Calculated properties

compound  symmetry  functional  computed band gap E_g [eV]
Na2SbAsSe4  P1  evGW0  1.97